Simulation summary

reaction MoCp(CO)2(NO)* → Mo(cyclo[CCHCHCHCH])(CO)2(NO)* + H* on Mo(111) by harmonic transition-state theory on RPBE//rev-vdW-DF2 (remark: the barrier may be too low, as DFT didn't follow the whole path; it probably has a faster way to split) → log10 of the forward rate constant in s⁻¹ at 200 °C 5.1, log10 of the forward rate constant in s⁻¹ at 300 °C 6.7, log10 of the forward rate constant in s⁻¹ at 400 °C 7.8, base-10 logarithm of the per-site reverse rate constant in s⁻¹ at 300 °C and unit coverages 9.2, log10 of the fraction of gas-phase collisions with the surface that lead to reaction at 300 °C 0.0
surface decomposition of SiH2CH3* to SiHCH3* + H* on the Si termination of CoSi2(111) by harmonic transition-state theory on r2SCAN+rVV10//rev-vdW-DF2 (remark: the same calculation in rev-vdW-DF2 missed its lab check on barriers) → log10 of the forward rate constant in s⁻¹ at 200 °C 12.7, log10 of the forward rate constant in s⁻¹ at 300 °C 12.7, log10 of the forward rate constant in s⁻¹ at 400 °C 12.6, base-10 logarithm of the per-site reverse rate constant in s⁻¹ at 300 °C and unit coverages 7.5
*CNH2 → *NH2 + *C on β-Mo2N(001) (Mo/N-terminated) by harmonic transition-state theory on rev-vdW-DF2 (remark: this method missed its lab check on barriers) → log10 of the forward rate constant in s⁻¹ at 200 °C 7.8, log10 of the forward rate constant in s⁻¹ at 300 °C 8.8, log10 of the forward rate constant in s⁻¹ at 400 °C 9.5, base-10 logarithm of the per-site reverse rate constant in s⁻¹ at 300 °C and unit coverages 0.5
the reaction Ru(C2H5)Cp(CO)2* → Ru(C2H5)Cp(CO)* + CO* on Ru(0001) precovered with 1.9 (Cp) per nm², 1.59 nm² cell by harmonic transition-state theory on r2SCAN+rVV10//rev-vdW-DF2 (remark: the same calculation in rev-vdW-DF2 missed its lab check on clean surfaces' barriers; may be too fast, as any rise to the separated fragments isn't counted) → log10 of the forward rate constant in s⁻¹ at 200 °C 11.7, log10 of the forward rate constant in s⁻¹ at 300 °C 12.0, log10 of the forward rate constant in s⁻¹ at 400 °C 12.2, log₁₀ of the reaction probability per gas-surface collision at 300 °C, without blocking by the layer 0.0
dissociation of adsorbed CH2C into adsorbed CHC and H on Co(0001) by harmonic transition-state theory on rev-vdW-DF2 (remark: this method missed its lab check on barriers) → log10 of the forward rate constant in s⁻¹ at 200 °C 7.3, log10 of the forward rate constant in s⁻¹ at 300 °C 8.3, log10 of the forward rate constant in s⁻¹ at 400 °C 9.0, base-10 logarithm of the per-site reverse rate constant in s⁻¹ at 300 °C and unit coverages 5.7
cyclo[C(CH)CCCHCH]* isomerization to CHCCHCHCC* over Si-terminated PtSi(011) (indexed with b < a < c) by harmonic transition-state theory on rev-vdW-DF2 (remark: this method missed its lab check on barriers) → log10 of the forward rate constant in s⁻¹ at 200 °C -13.7, log10 of the forward rate constant in s⁻¹ at 300 °C -8.8, log10 of the forward rate constant in s⁻¹ at 400 °C -5.3, log10 of the reverse rate constant in s⁻¹ at 300 °C -3.9
reaction N2* → 2 N* on Ni-terminated δ-Ni2Si(100) (axes b < a < c) by harmonic transition-state theory on optB88-vdW//rev-vdW-DF2 (remark: the same calculation in rev-vdW-DF2 missed its lab check on barriers; a much lower path may exist) → log10 of the forward rate constant in s⁻¹ at 200 °C -15.2, log10 of the forward rate constant in s⁻¹ at 300 °C -10.6, log10 of the forward rate constant in s⁻¹ at 400 °C -7.4, base-10 logarithm of the per-site reverse rate constant in s⁻¹ at 300 °C and unit coverages 0.6, log10 of the fraction of gas-phase collisions with the surface that lead to reaction at 300 °C -18.4
reaction TiCp2* → Ti(cyclo[CCHCHCHCH])(Cp)* + H* on Si-terminated C54-TiSi2(111) by harmonic transition-state theory on rev-vdW-DF2 (remark: this method missed its lab check on barriers) → log10 of the forward rate constant in s⁻¹ at 200 °C 8.8, log10 of the forward rate constant in s⁻¹ at 300 °C 9.3, log10 of the forward rate constant in s⁻¹ at 400 °C 9.7, base-10 logarithm of the per-site reverse rate constant in s⁻¹ at 300 °C and unit coverages 3.9
decomposition of CH2NC* to CHNC* and H* on the Sc/Si-terminated (010) surface of ScSi indexed with c < a < b by harmonic transition-state theory on RPBE//rev-vdW-DF2 → log10 of the forward rate constant in s⁻¹ at 200 °C 2.5, log10 of the forward rate constant in s⁻¹ at 300 °C 4.4, log10 of the forward rate constant in s⁻¹ at 400 °C 5.7
reaction Zn(C2H5)(hfac)* → Zn(hfac)* + C2H5* on Ir(111), hfac: hexafluoroacetylacetonate by harmonic transition-state theory on RPBE//rev-vdW-DF2 (remark: the reactant is unbound in this method, so this means little) → log10 of the forward rate constant in s⁻¹ at 200 °C 11.3, log10 of the forward rate constant in s⁻¹ at 300 °C 11.5, log10 of the forward rate constant in s⁻¹ at 400 °C 11.7
the reaction CH3CH2CHC* → CH3CHCHC* + H* on Al-terminated Al3Ti(110) by harmonic transition-state theory on rev-vdW-DF2 (remark: this method missed its lab check on barriers) → log10 of the forward rate constant in s⁻¹ at 200 °C 2.1, log10 of the forward rate constant in s⁻¹ at 300 °C 4.1, log10 of the forward rate constant in s⁻¹ at 400 °C 5.5, base-10 logarithm of the per-site reverse rate constant in s⁻¹ at 300 °C and unit coverages 5.7
dissociation of adsorbed W(C2H5)Cl4 into adsorbed W(C2H4)Cl4 and H on W(110) by harmonic transition-state theory on optB88-vdW//rev-vdW-DF2 (remark: the same calculation in rev-vdW-DF2 missed its lab check on barriers) → log10 of the forward rate constant in s⁻¹ at 200 °C 3.5, log10 of the forward rate constant in s⁻¹ at 300 °C 5.0, log10 of the forward rate constant in s⁻¹ at 400 °C 6.1, base-10 logarithm of the per-site reverse rate constant in s⁻¹ at 300 °C and unit coverages -2.0
the reaction CoCp2* → Co(cyclo[CCHCHCHCH])(Cp)* + H* on Co/Si-terminated CoSi(100) by harmonic transition-state theory on rev-vdW-DF2 (remark: this method missed its lab check on barriers) → log10 of the forward rate constant in s⁻¹ at 200 °C 11.4, log10 of the forward rate constant in s⁻¹ at 300 °C 11.6, log10 of the forward rate constant in s⁻¹ at 400 °C 11.7, base-10 logarithm of the per-site reverse rate constant in s⁻¹ at 300 °C and unit coverages 1.1, log10 of the fraction of gas-phase collisions with the surface that lead to reaction at 300 °C 0.0
the reaction IrHF5* → IrF5* + H* on Al/Ir-terminated IrAl(110) by harmonic transition-state theory on r2SCAN+rVV10//rev-vdW-DF2 (remark: the same calculation in rev-vdW-DF2 missed its lab check on barriers) → log10 of the forward rate constant in s⁻¹ at 200 °C 12.8, log10 of the forward rate constant in s⁻¹ at 300 °C 12.8, log10 of the forward rate constant in s⁻¹ at 400 °C 12.9, base-10 logarithm of the per-site reverse rate constant in s⁻¹ at 300 °C and unit coverages 2.8
Langmuir–Hinshelwood reaction of TaCl5* with H* yielding TaCl4* and HCl* on N-terminated epsilon-TaN(10-11) by harmonic transition-state theory on RPBE//rev-vdW-DF2 (remark: a much lower path may exist; probably too high; only an estimate, as no saddle converged; a reactant or product has no intact minimum) → log10 of the forward reaction rate per site in s⁻¹ at unit coverages and 200 °C -8.2, log10 of the forward reaction rate per site in s⁻¹ at unit coverages and 300 °C -4.2, log10 of the forward reaction rate per site in s⁻¹ at unit coverages and 400 °C -1.4
*Sc(C2H5)Cl2 + *H → *ScCl2 + *C2H6 on the mixed Al/Sc-terminated Al3Sc(111) surface by harmonic transition-state theory on RPBE//rev-vdW-DF2 → log10 of the forward reaction rate per site in s⁻¹ at unit coverages and 200 °C 1.5, log10 of the forward reaction rate per site in s⁻¹ at unit coverages and 300 °C 3.7, log10 of the forward reaction rate per site in s⁻¹ at unit coverages and 400 °C 5.2, base-10 logarithm of the per-site reverse rate constant in s⁻¹ at 300 °C and unit coverages 0.5
the reaction CH3N(C)CH* → CH3NCH* + C* on Rh(111) by harmonic transition-state theory on rev-vdW-DF2 (remark: this method missed its lab check on barriers) → log10 of the forward rate constant in s⁻¹ at 200 °C 5.4, log10 of the forward rate constant in s⁻¹ at 300 °C 6.7, log10 of the forward rate constant in s⁻¹ at 400 °C 7.6, base-10 logarithm of the per-site reverse rate constant in s⁻¹ at 300 °C and unit coverages 2.1
the reaction CH3N(CH2)CHC(CH2)O* + O* → CH2N(CH2)CHC(CH2)O* + OH* on Cu(111) by harmonic transition-state theory on optB88-vdW//rev-vdW-DF2 (remark: the same calculation in rev-vdW-DF2 missed its lab check on barriers) → log10 of the forward reaction rate per site in s⁻¹ at unit coverages and 200 °C 7.5, log10 of the forward reaction rate per site in s⁻¹ at unit coverages and 300 °C 8.4, log10 of the forward reaction rate per site in s⁻¹ at unit coverages and 400 °C 9.0, base-10 logarithm of the per-site reverse rate constant in s⁻¹ at 300 °C and unit coverages 9.1
reaction Ni(Me-amd)2* + H* → Ni(Me-amd)* + HMe-amd* on Si-terminated NiSi2(111), HMe-amd: N,N'-dimethylacetamidine, Me-amd: N,N'-dimethylacetamidinate by harmonic transition-state theory on rev-vdW-DF2 (remark: this method missed its lab check on barriers; the saddle is only one stage's, and another may be higher; DFT didn't follow the whole path) → log10 of the forward reaction rate per site in s⁻¹ at unit coverages and 200 °C -0.1, log10 of the forward reaction rate per site in s⁻¹ at unit coverages and 300 °C 2.2, log10 of the forward reaction rate per site in s⁻¹ at unit coverages and 400 °C 3.8, base-10 logarithm of the per-site reverse rate constant in s⁻¹ at 300 °C and unit coverages -3.5
the reaction Al(N(CH3)2)2(iPr-amd)* → Al(N(CH3)2)2* + iPr-amd* on Al/Ni-terminated NiAl(110), iPr-amd: N,N'-diisopropylacetamidinate by harmonic transition-state theory on optB88-vdW//rev-vdW-DF2 (remark: the same calculation in rev-vdW-DF2 missed its lab check on barriers; the barrier may be too low, as DFT didn't follow the whole path) → log10 of the forward rate constant in s⁻¹ at 200 °C 5.9, log10 of the forward rate constant in s⁻¹ at 300 °C 7.0, log10 of the forward rate constant in s⁻¹ at 400 °C 7.8, base-10 logarithm of the per-site reverse rate constant in s⁻¹ at 300 °C and unit coverages 5.7, log10 of the fraction of gas-phase collisions with the surface that lead to reaction at 300 °C 0.0
surface decomposition of SiCl2F2* to SiCl2F* + F* on the Si termination of Mo3Si(110) by harmonic transition-state theory on optB88-vdW//rev-vdW-DF2 (remark: the same calculation in rev-vdW-DF2 missed its lab check on barriers; DFT didn't follow the whole path) → log10 of the forward rate constant in s⁻¹ at 200 °C 8.2, log10 of the forward rate constant in s⁻¹ at 300 °C 8.8, log10 of the forward rate constant in s⁻¹ at 400 °C 9.3, base-10 logarithm of the per-site reverse rate constant in s⁻¹ at 300 °C and unit coverages 2.4, log10 of the fraction of gas-phase collisions with the surface that lead to reaction at 300 °C -3.7
reaction Ru(CH3NC(CH3)NCH2)(Me-amd)(CO)2* → Ru(Me-amd)(CO)2* + CH3NC(CH3)NCH2* on Ru/Si-terminated CsCl-type RuSi(110), Me-amd: N,N'-dimethylacetamidinate by harmonic transition-state theory on rev-vdW-DF2 (remark: this method missed its lab check on barriers) → log10 of the forward rate constant in s⁻¹ at 200 °C 4.0, log10 of the forward rate constant in s⁻¹ at 300 °C 5.7, log10 of the forward rate constant in s⁻¹ at 400 °C 7.0, base-10 logarithm of the per-site reverse rate constant in s⁻¹ at 300 °C and unit coverages -2.3
SiI3N(C(CH3)(NCH3))(CH3)_ads → SiI2N(C(CH3)(NCH3))(CH3)_ads + I_ads on IrSi(011) (Si termination, b < a < c) by harmonic transition-state theory on r2SCAN+rVV10//rev-vdW-DF2 (remark: the same calculation in rev-vdW-DF2 missed its lab check on barriers; a lower, chelated state may have been missed) → log10 of the forward rate constant in s⁻¹ at 200 °C 11.8, log10 of the forward rate constant in s⁻¹ at 300 °C 11.9, log10 of the forward rate constant in s⁻¹ at 400 °C 12.0
the reaction SiCl* + H* → HCl* + Si* on Ni/Si-terminated NiSi(111) by harmonic transition-state theory on optB88-vdW//rev-vdW-DF2 (remark: the same calculation in rev-vdW-DF2 missed its lab check on barriers) → log10 of the forward reaction rate per site in s⁻¹ at unit coverages and 200 °C -5.1, log10 of the forward reaction rate per site in s⁻¹ at unit coverages and 300 °C -1.9, log10 of the forward reaction rate per site in s⁻¹ at unit coverages and 400 °C 0.3, base-10 logarithm of the per-site reverse rate constant in s⁻¹ at 300 °C and unit coverages 10.4